Computed values

Formula, Symmetry, System, Functional, Remark, Result
titanium cobalt sulfide Ti6CoS2, "P31m, no. 157", -, v2-sregTM, -, DOS within ~0.4 eV of EF 0.741 states/eV per atom
GeSi15, "R3, no. 146", -, r2SCAN-L, doubtful, DOS within ~0.4 eV of EF 0.103 states/eV per atom
L10 AuCu, P4/mmm, "Hg substituting for Au, 1 in 16", DFT-HSE06, -, DOS within ~0.4 eV of EF 0.210 states/eV per atom
intermetallic Ca2CoIn8, "P4/mmm, no. 123", -, DFT-r2SCAN, -, DOS within ~0.4 eV of EF 0.437 states/eV per atom
intermetallic Au8Ag3In2, "Cmmm, no. 65", "Ag(In)[0], 26-atom supercell", BEEF-vdW, -, DOS within ~0.4 eV of EF 0.305 states/eV per atom
InGaNAs, "Cm, no. 8", "O(i)[0], 32-atom supercell", DFT-r2SCAN, -, DOS within ~0.4 eV of EF 0.098 states/eV per atom
Ti3HfCN3, "Amm2, no. 38", "V(C)[0], 32-atom supercell", HSEsol, -, DOS within ~0.4 eV of EF 0.305 states/eV per atom
Hf6FeSe2, P31m, "P substituting for Se, 1 in 6", DFT-PBEsol, -, DOS within ~0.4 eV of EF 0.674 states/eV per atom
intermetallic Mg14NiSn, "Amm2, no. 38", "Sn(i)[0], 32-atom supercell", SCAN+rVV10, -, DOS within ~0.4 eV of EF 0.387 states/eV per atom
indium tin bismuth antimonide In2Sn2BiSb, "P-4m2, no. 115", -, DFT-PBEsol, doubtful, DOS within ~0.4 eV of EF 0.325 states/eV per atom
strontium palladium phosphide SrPd3P, "C2/m, no. 12", "Cd(Pd) (12-fold site), 1 out of 18", r2SCAN-L, -, DOS within ~0.4 eV of EF 0.393 states/eV per atom
intermetallic Fe2Pt3, "Fdd2, no. 43", "V(Pt)[0] (site 2 of 2), 30-atom supercell", r2SCAN+rVV10, -, DOS within ~0.4 eV of EF 0.642 states/eV per atom; spin polarisation in the vicinity of the Fermi level -50.25 %; total magnetic moment per cell 45.91 μB; maximum local spin moment 3.429 μB
potassium barium tantalum oxide K2BaTa3O9, "P-3m1, no. 164", "Nb(Ta) (site 2 of 2), 1 out of 6", rMS-RPBEl, -, DOS within ~0.4 eV of EF 0.140 states/eV per atom
intermetallic Ca5InGa2, "I4/mcm, no. 140", "Zn(Ga), 25% Zn-doped", r2SCAN+D3(BJ), -, DOS within ~0.4 eV of EF 0.755 states/eV per atom
scandium palladium telluride ScPd5Te, "P4/mmm, no. 123", "I(Te), 1 out of 4", DFT-r2SCAN, -, DOS within ~0.4 eV of EF 0.391 states/eV per atom
HfPt8, I4/mmm, "neutral O interstitial, 27-atom cell", DFT-PBEsol, -, DOS within ~0.4 eV of EF 0.884 states/eV per atom
La2RuNi3Si4, P-4m2, -, DFT (LDA), -, DOS within ~0.4 eV of EF 0.498 states/eV per atom
molybdenum vanadium selenide MoVSe4, "Pmma, no. 51", "Vac(Se)[0] (next to 1 Mo and 2 V), 24-atom supercell", rVV10, -, DOS within ~0.4 eV of EF 0.569 states/eV per atom; spin polarisation in the vicinity of the Fermi level -6.05 %; maximum local spin moment 0.464 μB
Ga4PBi2Sb, "P-42m, no. 111", -, DFT-PBEsol, -, DOS within ~0.4 eV of EF 0.097 states/eV per atom; arithmetic mean of the Voigt and Reuss shear moduli 26.75 GPa; E_Hill 68.37 GPa; Γ-point frequency of the computational cell's topmost phonon branch 294.1 cm-1; Ga4PBi3–Ga4PSb3 mixing energy (P-43m endmembers as reference) 4.425 meV per atom; νH 0.278
HfTiAsP, "P-6m2, no. 187", -, WC, -, DOS within ~0.4 eV of EF 0.350 states/eV per atom
intermetallic Sr2MgIn3Al4, "P-4m2, no. 115", "Cd(Al) (site 1 of 3), 1 out of 16", r2SCAN+rVV10, -, DOS within ~0.4 eV of EF 0.246 states/eV per atom
intermetallic Pd4NiCuSn2, "Pmmm, no. 47", "V(Sn)[0], 32-atom supercell", DFT-PBEsol, "doubtful: the average over energy may be far from the value at the Fermi level itself, and can even change the other way", DOS within ~0.4 eV of EF 0.468 states/eV per atom
NbMoSeTe3, "P3m1, no. 156", -, r2SCAN+rVV10, doubtful, DOS within ~0.4 eV of EF 0.339 states/eV per atom
6R-TaSe2, R3m, -, DFT-HSE06, -, DOS within ~0.4 eV of EF 0.461 states/eV per atom
intermetallic Ba2Au3InGa4, "P-4m2, no. 115", "V(Au)[0] (5-fold site), 30-atom supercell", optPBE-vdW, -, DOS within ~0.4 eV of EF 0.526 states/eV per atom
intermetallic Mg4Pt4ZnIn3, "P-43m, no. 215", -, DFT-HSE06, -, DOS within ~0.4 eV of EF 0.368 states/eV per atom; Γ-point frequency of the computational cell's topmost phonon branch 250.9 cm-1
intermetallic Fe2ZnAl, "P4/mmm, no. 123", -, DFT-PBEsol, -, DOS within ~0.4 eV of EF 0.736 states/eV per atom; spin polarisation in the vicinity of the Fermi level -55.74 %; maximum local spin moment 2.080 μB
D019 WIr3, -, -, DFT (LDA), -, DOS within ~0.4 eV of EF 0.563 states/eV per atom
intermetallic SrCa11, "P4/mmm, no. 123", "V(Ca)[0] (site 2 of 5), 24-atom supercell", DFT-r2SCAN, -, DOS within ~0.4 eV of EF 1.126 states/eV per atom
Bi2Te3-type In2Te3, R-3m, "Nb substituting for In, 1 in 14", HSE12s, -, DOS within ~0.4 eV of EF 0.180 states/eV per atom
intermetallic Nb2RuIr9, "P4/mmm, no. 123", -, r2SCAN+SOC, -, DOS within ~0.4 eV of EF 0.690 states/eV per atom
PdRhSe3, R-3, -, DFT-r2SCAN, -, DOS within ~0.4 eV of EF 0.522 states/eV per atom